DFT results

CF2 on the hydroxylated (001) facet of monoclinic-phase ZrO2 bearing 7.5 bridging OH nm⁻² (coverage 0.93 per nm², reacted: split into CF (on O and Zr) and F (on Zr), 1 C-F bond opened) was studied in rev-vdW-DF2//r²SCAN+rVV10 (remark: not checked against measurements; other products may be lower), where its reactive adsorption energy from the gas (negative if exothermic) equals -2.66 eV.